Computed values

Calculations on SmCoIn5 [No. 123] with r2SCAN yield a real part of the dielectric constant at a wavelength of 633 nm of 8.0 and an ε″(633 nm) of 35.
Calculations on Ba2Mo2N5 [No. 12] with r2SCAN yield a real part of the dielectric constant at a wavelength of 633 nm of 8.8 and an ε″(633 nm) of 5.7.
With r2SCAN, we obtain for Zr3Ga7 [No. 12] a real part of the dielectric constant at a wavelength of 633 nm of 5.4 and an ε″(633 nm) of 25.
With r2SCAN, we obtain for Ca2AuGe2 [No. 12] a real part of the dielectric constant at a wavelength of 633 nm of 9.9 and an ε″(633 nm) of 15.
With r2SCAN, we obtain for Ra2ScIrO6 [Fm-3m] a real part of the dielectric constant at a wavelength of 633 nm of 6.1 and an ε″(633 nm) of 2.7.
Calculations on Zn2In2Ga [No. 127] with r2SCAN yield a real part of the dielectric constant at a wavelength of 633 nm of -45 and an ε″(633 nm) of 17.
Calculations on La3Al2Si2 [C2/m] with r2SCAN yield a real part of the dielectric constant at a wavelength of 633 nm of 4.5 and an ε″(633 nm) of 19.
Calculations on Mg2Pd3In3 [No. 193] with r2SCAN yield a real part of the dielectric constant at a wavelength of 633 nm of -20 and an ε″(633 nm) of 28.
Calculations on Sc2NiSi [Amm2] with r2SCAN yield a real part of the dielectric constant at a wavelength of 633 nm of -3.2 and an ε″(633 nm) of 19.
Calculations on trigonal lutetium trihydride with r2SCAN yield a real part of the dielectric constant at a wavelength of 633 nm of 9.8 and an ε″(633 nm) of 1.1.
With r2SCAN, we obtain for Cu5GaSi [No. 63] a real part of the dielectric constant at a wavelength of 633 nm of -11 and an ε″(633 nm) of 20.
Calculations on Cu5Sn [C2] with r2SCAN yield a real part of the dielectric constant at a wavelength of 633 nm of -13 and an ε″(633 nm) of 8.6.